Computed values

When KMnO2 in Pmmn is calculated with HSE, the theoretical least direct gap is 4.08 eV and the density is 3.93 g/cm³.

We ran r²SCAN on MgNi4Si in Cmmm and found that its volume is 12 Å³ per atom.

We ran r²SCAN on V3Re5B4 in Pm and found that its shear modulus is 180 GPa and its Young's modulus is 460 GPa.

We ran r²SCAN on V$_3$SbH in Ama2, no. 40 and found that its volume is 12 Å³ per atom.

When SnPd$_2$Li$_4$Si in P-4m2, no. 115 is calculated with r²SCAN, the density is 5.60 g/cm³, the energy above competing phases is 3 meV/atom, the cohesive energy is 3.36 eV/atom and the states at Fermi level is 0.33 per eV per atom.

We ran r²SCAN+U on VTaSr$_2$O$_6$ in I4/m, no. 87 and found that its density is 6.71 g/cm³.

We ran r²SCAN on RuY$_3$ in Pnma, no. 62 and found that its formation energy is -0.3 eV per atom.

We ran r²SCAN on tetragonal PdS and found that its shear modulus is 36 GPa and its Young's modulus is 98 GPa.

We ran r²SCAN on Zn$_2$Mn$_2$KAs$_3$ in P-4m2, no. 115 and found that its net magnetic moment is 0.0 μB per atom.

We ran r²SCAN+rVV10 on YCsTe$_2$ in P6$_3$/mmc, no. 194 and found that its volume is 39 Å³ per atom.

When GaCd$_2$TlTe$_4$ in Ama2, no. 40 is calculated with r²SCAN, the volume is 35 Å³ per atom.

We ran GGA-PBE on Cs2HfTe3 in C2/m and found that its formation energy is -1.0 eV per atom.

When PtIrCo$_2$Fe$_4$ in P4/mmm, no. 123 is calculated with r²SCAN, the density is 11.81 g/cm³, the cohesive energy is 5.30 eV/atom and the states at Fermi level is 0.817 per eV per atom.

We ran HSE on PbCsSb in P-4m2, no. 115 and found that its theoretical least direct gap is 0.88 eV.

We ran HSE on Cs2CdI4 in Cmc21 and found that its theoretical least direct gap is 4.05 eV.

When EuB$_3$O$_6$ in R3, no. 146 is calculated with r²SCAN, the density is 5.57 g/cm³, the energy above competing phases is 52 meV/atom and the cohesive energy is 6.53 eV/atom.